Relaxed structures from a DFT study of the etch step (*Ge)GeH2(OH) + HCl(g) → *GeH + GeH2Cl(OH)(g) (HCl breaking the last Ge-Ge back bond) on Ge(111), with one H on each top Ge atom

They can include metastable forms, forms that only their symmetry keeps from distorting, and reference structures, such as a clean host or a free molecule. Many lattices were held, and may come from another functional. Learned potentials proposed many of the starting structures, and made any amorphous part.

A slab (1 Cl, 55 Ge, 21 H and 1 O atoms), relaxed in r2SCAN+rVV10 with the first 27 atoms held:
78
Lattice="11.9997 0 0 -5.9999 10.3921 0 0 0 27.5" pbc="T T F"
H 0 0 6
H 4 0 6
H 8 0 6
H -2 3.464 6
H 2 3.464 6
H 6 3.464 6
H -4 6.928 6
H 0 6.928 6
H 4 6.928 6
Ge 0 0 7.541
Ge 4 0 7.541
Ge 8 0 7.541
Ge -2 3.464 7.541
Ge 2 3.464 7.541
Ge 6 3.464 7.541
Ge -4 6.928 7.541
Ge 0 6.928 7.541
Ge 4 6.928 7.541
Ge 0 2.309 8.358
Ge 4 2.309 8.358
Ge 8 2.309 8.358
Ge -2 5.773 8.358
Ge 2 5.773 8.358
Ge 6 5.773 8.358
Ge -4 9.237 8.358
Ge 0 9.237 8.358
Ge 4 9.237 8.358
Ge -0.001 2.314 10.796
Ge 4.002 2.309 10.794
Ge 8 2.309 10.79
Ge -1.994 5.772 10.796
Ge 1.997 5.775 10.799
Ge 6.001 5.775 10.796
Ge -3.998 9.237 10.794
Ge 0.004 9.238 10.795
Ge 3.999 9.236 10.799
Ge 2.002 1.154 11.604
Ge 6.003 1.154 11.613
Ge 10 1.156 11.608
Ge 0.003 4.618 11.633
Ge 4.001 4.619 11.61
Ge 8.003 4.616 11.605
Ge -1.996 8.083 11.608
Ge 2.002 8.082 11.626
Ge 6.003 8.083 11.619
Ge 2.007 1.148 14.043
Ge 9.995 1.156 14.049
Ge 8.003 4.605 14.046
Ge -1.979 8.082 14.049
Ge 5.999 1.15 14.056
Ge 0.002 4.622 14.081
Ge 4.01 4.634 14.055
Ge 2.012 8.077 14.074
Ge 6.001 8.092 14.067
Ge 0 0.016 14.839
Ge 8.002 -0.001 14.849
Ge 2.014 3.455 14.824
Ge 6.002 3.461 14.841
Ge -3.985 6.92 14.806
Ge -1.999 10.386 14.847
Ge -1.997 3.458 14.854
Ge 0.009 6.929 14.868
Ge 4.017 6.935 14.887
H -0.005 0.04 16.385
H 8.007 0.014 16.398
H 2.028 3.392 16.38
H 6.01 3.46 16.392
H 9.995 3.454 16.404
H -3.944 6.859 16.369
H -0.017 6.943 16.412
H -2.004 10.382 16.397
Ge 3.899 6.819 17.317
H 2.438 5.008 17.434
O 2.383 5.936 17.692
H -4.474 7.86 17.656
H 5.093 6.064 17.918
H 3.689 8.176 17.978
Cl -4.966 8.642 18.558

A slab (1 Cl, 55 Ge, 21 H and 1 O atoms), relaxed in r2SCAN+rVV10 with the first 27 atoms held:
78
Lattice="11.9997 0 0 -5.9999 10.3921 0 0 0 27.5" pbc="T T F"
H 0 0 6
H 4 0 6
H 8 0 6
H -2 3.464 6
H 2 3.464 6
H 6 3.464 6
H -4 6.928 6
H 0 6.928 6
H 4 6.928 6
Ge 0 0 7.541
Ge 4 0 7.541
Ge 8 0 7.541
Ge -2 3.464 7.541
Ge 2 3.464 7.541
Ge 6 3.464 7.541
Ge -4 6.928 7.541
Ge 0 6.928 7.541
Ge 4 6.928 7.541
Ge 0 2.309 8.358
Ge 4 2.309 8.358
Ge 8 2.309 8.358
Ge -2 5.773 8.358
Ge 2 5.773 8.358
Ge 6 5.773 8.358
Ge -4 9.237 8.358
Ge 0 9.237 8.358
Ge 4 9.237 8.358
Ge -0.001 2.31 10.794
Ge 3.999 2.314 10.799
Ge 8.001 2.309 10.793
Ge -1.999 5.772 10.793
Ge 2.005 5.767 10.8
Ge 5.995 5.768 10.801
Ge -4.001 9.237 10.793
Ge 0.002 9.238 10.789
Ge 4.001 9.237 10.794
Ge 2 1.154 11.606
Ge 6.002 1.154 11.605
Ge 10.001 1.153 11.612
Ge 0.001 4.618 11.616
Ge 4.002 4.616 11.649
Ge 8.002 4.617 11.612
Ge -1.996 8.083 11.6
Ge 2.001 8.08 11.604
Ge 6.001 8.078 11.615
Ge 6.004 1.149 14.047
Ge 1.998 1.155 14.045
Ge -1.993 8.084 14.036
Ge 2.006 8.079 14.045
Ge 10.003 1.153 14.056
Ge 0.001 4.615 14.058
Ge 3.995 4.617 14.106
Ge 8.01 4.62 14.056
Ge 6.005 8.078 14.06
Ge -1.995 3.46 14.849
Ge 6.015 3.455 14.841
Ge -3.981 6.931 14.832
Ge 0.005 6.928 14.832
Ge -5.995 10.387 14.84
Ge -1.999 10.391 14.826
Ge 2.004 10.386 14.835
Ge 1.989 3.451 14.859
Ge 4.003 6.937 14.853
H 1.95 3.415 16.403
H 6.065 3.41 16.397
H -1.996 3.457 16.4
H -3.929 6.945 16.377
H 0.004 6.937 16.383
H 3.984 6.984 16.393
H -5.991 10.387 16.391
H -1.995 10.386 16.379
H 2.004 10.38 16.387
H 4.473 3.785 17.692
O 3.812 4.448 17.927
Cl 6.324 6.307 18.541
Ge 4.395 5.57 19.161
H 3.403 6.718 19.163
H 4.618 4.871 20.497

A slab (1 Cl, 55 Ge, 21 H and 1 O atoms), relaxed in r2SCAN+rVV10 with the first 27 atoms held:
78
Lattice="11.9997 0 0 -5.9999 10.3921 0 0 0 27.5" pbc="T T F"
H 0 0 6
H 4 0 6
H 8 0 6
H -2 3.464 6
H 2 3.464 6
H 6 3.464 6
H -4 6.928 6
H 0 6.928 6
H 4 6.928 6
Ge 0 0 7.541
Ge 4 0 7.541
Ge 8 0 7.541
Ge -2 3.464 7.541
Ge 2 3.464 7.541
Ge 6 3.464 7.541
Ge -4 6.928 7.541
Ge 0 6.928 7.541
Ge 4 6.928 7.541
Ge 0 2.309 8.358
Ge 4 2.309 8.358
Ge 8 2.309 8.358
Ge -2 5.773 8.358
Ge 2 5.773 8.358
Ge 6 5.773 8.358
Ge -4 9.237 8.358
Ge 0 9.237 8.358
Ge 4 9.237 8.358
Ge -0.001 2.31 10.797
Ge 3.999 2.306 10.794
Ge 7.997 2.305 10.792
Ge -1.999 5.77 10.797
Ge 1.998 5.772 10.798
Ge 5.997 5.773 10.794
Ge -4.001 9.237 10.793
Ge 0 9.233 10.794
Ge 3.996 9.235 10.795
Ge 5.998 1.149 11.613
Ge 2 1.152 11.614
Ge 9.998 1.153 11.609
Ge 0.002 4.616 11.627
Ge 4 4.615 11.611
Ge 7.998 4.614 11.606
Ge -2.002 8.081 11.61
Ge 1.999 8.079 11.62
Ge 6 8.082 11.61
Ge 9.993 1.152 14.049
Ge 7.999 4.6 14.049
Ge 2 1.143 14.056
Ge 5.997 1.147 14.057
Ge -0.003 4.622 14.075
Ge 4.006 4.624 14.053
Ge -1.986 8.082 14.052
Ge 2.004 8.075 14.065
Ge 5.996 8.088 14.054
Ge 11.993 0.005 14.843
Ge 2.006 3.457 14.829
Ge 5.998 3.456 14.847
Ge -3.993 6.916 14.801
Ge 1.999 10.387 14.848
Ge 10 3.455 14.852
Ge 0.005 6.928 14.865
Ge 4.011 6.928 14.864
Ge -2 10.387 14.854
H 8.004 0.006 16.397
H 11.981 0.009 16.389
H 2.019 3.424 16.386
H 9.992 3.449 16.401
H 6.007 3.457 16.397
H -0.01 6.939 16.41
H 8.022 6.862 16.363
H -1.991 10.383 16.402
Ge 3.965 6.87 17.293
H 2.478 5.089 17.501
H -4.104 8.103 17.557
O 2.469 6.012 17.782
H 5.192 6.149 17.87
H 3.799 8.253 17.918
Cl -4.287 8.981 18.485

A slab (1 Cl, 55 Ge, 21 H and 1 O atoms), relaxed in r2SCAN+rVV10 with the first 27 atoms held:
78
Lattice="11.9997 0 0 -5.9999 10.3921 0 0 0 27.5" pbc="T T F"
H 0 0 6
H 4 0 6
H 8 0 6
H -2 3.464 6
H 2 3.464 6
H 6 3.464 6
H -4 6.928 6
H 0 6.928 6
H 4 6.928 6
Ge 0 0 7.541
Ge 4 0 7.541
Ge 8 0 7.541
Ge -2 3.464 7.541
Ge 2 3.464 7.541
Ge 6 3.464 7.541
Ge -4 6.928 7.541
Ge 0 6.928 7.541
Ge 4 6.928 7.541
Ge 0 2.309 8.358
Ge 4 2.309 8.358
Ge 8 2.309 8.358
Ge -2 5.773 8.358
Ge 2 5.773 8.358
Ge 6 5.773 8.358
Ge -4 9.237 8.358
Ge 0 9.237 8.358
Ge 4 9.237 8.358
Ge -0.001 2.314 10.797
Ge 3.999 2.307 10.793
Ge 7.995 2.309 10.792
Ge -1.998 5.772 10.796
Ge 1.998 5.776 10.797
Ge 6 5.772 10.794
Ge -4 9.235 10.792
Ge 0 9.236 10.795
Ge 3.998 9.237 10.795
Ge 2 1.152 11.606
Ge 5.999 1.151 11.615
Ge 9.998 1.157 11.605
Ge 0.003 4.62 11.627
Ge 3.999 4.616 11.608
Ge 8.002 4.616 11.61
Ge -2 8.082 11.613
Ge 2 8.083 11.62
Ge 6.001 8.081 11.609
Ge 2.012 1.151 14.049
Ge 9.986 1.161 14.046
Ge 5.999 1.151 14.059
Ge -0.003 4.626 14.074
Ge 4.009 4.626 14.051
Ge 8 4.616 14.051
Ge -1.994 8.078 14.054
Ge 2.006 8.075 14.065
Ge 6.009 8.071 14.054
Ge 11.995 0.004 14.798
Ge 2.007 3.462 14.827
Ge 6.003 3.461 14.846
Ge -3.987 6.919 14.844
Ge 2.001 10.386 14.85
Ge 9.998 3.464 14.851
Ge 0.003 6.932 14.864
Ge 4.012 6.93 14.864
Ge -1.996 10.383 14.852
H 8.012 0.007 16.399
H 11.962 0.041 16.359
H 2.022 3.421 16.385
H 6.007 3.459 16.396
H 9.993 3.452 16.4
H -0.012 6.941 16.409
H 8.011 6.901 16.391
H -1.999 10.388 16.401
Ge 3.953 6.842 17.291
H 2.392 5.127 17.492
H -5.097 9.63 17.591
O 2.412 6.053 17.759
H 5.137 6.051 17.865
H 3.853 8.223 17.934
Cl -4.469 9.032 18.546

A slab (1 Cl, 55 Ge, 21 H and 1 O atoms), relaxed in r2SCAN+rVV10 with the first 27 atoms held:
78
Lattice="11.9997 0 0 -5.9999 10.3921 0 0 0 27.5" pbc="T T F"
H 0 0 6
H 4 0 6
H 8 0 6
H -2 3.464 6
H 2 3.464 6
H 6 3.464 6
H -4 6.928 6
H 0 6.928 6
H 4 6.928 6
Ge 0 0 7.541
Ge 4 0 7.541
Ge 8 0 7.541
Ge -2 3.464 7.541
Ge 2 3.464 7.541
Ge 6 3.464 7.541
Ge -4 6.928 7.541
Ge 0 6.928 7.541
Ge 4 6.928 7.541
Ge 0 2.309 8.358
Ge 4 2.309 8.358
Ge 8 2.309 8.358
Ge -2 5.773 8.358
Ge 2 5.773 8.358
Ge 6 5.773 8.358
Ge -4 9.237 8.358
Ge 0 9.237 8.358
Ge 4 9.237 8.358
Ge 0 2.307 10.794
Ge 4.002 2.307 10.795
Ge 8.001 2.31 10.796
Ge -2.002 5.775 10.794
Ge 1.999 5.777 10.795
Ge 6.003 5.774 10.795
Ge -3.997 9.241 10.794
Ge 0.001 9.238 10.794
Ge 3.998 9.237 10.796
Ge 2.002 1.157 11.618
Ge 6.004 1.154 11.617
Ge 10.001 1.152 11.615
Ge 0 4.616 11.603
Ge 4.001 4.618 11.604
Ge 8.002 4.617 11.619
Ge -1.998 8.084 11.61
Ge 1.999 8.084 11.62
Ge 6.003 8.084 11.609
Ge -0.008 4.62 14.042
Ge 4.008 4.62 14.047
Ge 2.008 1.149 14.064
Ge 6.005 1.148 14.061
Ge 9.994 1.148 14.057
Ge 8.002 4.618 14.064
Ge -1.997 8.086 14.051
Ge 1.992 8.088 14.068
Ge 6.01 8.087 14.053
Ge 0 0.004 14.848
Ge -1.996 3.456 14.844
Ge 1.999 3.471 14.821
Ge 6.003 3.457 14.847
Ge -3.99 6.929 14.847
Ge -0.008 6.919 14.845
Ge 4.005 6.932 14.833
Ge 8.003 0.001 14.868
Ge -1.992 10.389 14.857
H 8.011 0.007 16.414
H -1.984 3.459 16.393
H 1.998 3.494 16.381
H 5.998 3.458 16.397
H -3.975 6.938 16.397
H -0.043 6.884 16.387
H -5.995 10.39 16.398
H -1.991 10.381 16.405
Ge 4.024 6.903 17.259
H 2.139 5.461 17.44
H 5.1 5.98 17.845
O 2.422 6.285 17.856
H 4.065 8.284 17.909
H 1.355 7.483 18.326
Cl 0.661 8.555 18.675

A slab (1 Cl, 55 Ge, 21 H and 1 O atoms), relaxed in r2SCAN+rVV10 with the first 27 atoms held:
78
Lattice="11.9997 0 0 -5.9999 10.3921 0 0 0 27.5" pbc="T T F"
H 0 0 6
H 4 0 6
H 8 0 6
H -2 3.464 6
H 2 3.464 6
H 6 3.464 6
H -4 6.928 6
H 0 6.928 6
H 4 6.928 6
Ge 0 0 7.541
Ge 4 0 7.541
Ge 8 0 7.541
Ge -2 3.464 7.541
Ge 2 3.464 7.541
Ge 6 3.464 7.541
Ge -4 6.928 7.541
Ge 0 6.928 7.541
Ge 4 6.928 7.541
Ge 0 2.309 8.358
Ge 4 2.309 8.358
Ge 8 2.309 8.358
Ge -2 5.773 8.358
Ge 2 5.773 8.358
Ge 6 5.773 8.358
Ge -4 9.237 8.358
Ge 0 9.237 8.358
Ge 4 9.237 8.358
Ge 0.001 2.312 10.797
Ge 4.001 2.306 10.794
Ge 8.001 2.309 10.795
Ge -1.997 5.773 10.796
Ge 1.997 5.775 10.796
Ge 6.004 5.772 10.794
Ge -3.999 9.237 10.792
Ge 0 9.238 10.794
Ge 4 9.238 10.794
Ge 2.001 1.153 11.612
Ge 6.003 1.154 11.615
Ge 10.002 1.154 11.614
Ge 0.002 4.618 11.627
Ge 4.001 4.617 11.603
Ge 8.004 4.617 11.616
Ge -1.999 8.083 11.611
Ge 2.001 8.084 11.613
Ge 6.002 8.082 11.606
Ge 4.011 4.62 14.044
Ge 6.016 8.086 14.048
Ge 2.008 1.142 14.056
Ge 6.003 1.15 14.059
Ge 9.999 1.155 14.058
Ge -0.006 4.626 14.073
Ge 8.004 4.619 14.06
Ge -1.993 8.081 14.05
Ge 1.996 8.083 14.056
Ge 0.001 0.001 14.845
Ge 2.006 3.459 14.818
Ge 6.007 3.46 14.845
Ge -3.989 6.928 14.846
Ge 4.01 6.934 14.828
Ge 10 3.46 14.856
Ge 0 6.933 14.86
Ge -1.992 10.384 14.851
Ge 2.005 10.39 14.852
H 8.009 0 16.401
H 2.03 3.426 16.38
H 5.998 3.463 16.395
H 9.994 3.45 16.404
H -3.998 6.932 16.395
H -0.03 6.953 16.403
H -5.993 10.381 16.395
H -1.992 10.381 16.399
Ge 3.943 6.839 17.252
H 2.389 5.043 17.352
O 2.426 5.947 17.693
H 5.121 6.083 17.88
H 3.72 8.181 17.945
H 1.14 6.536 18.592
Cl 0.134 7.069 19.258
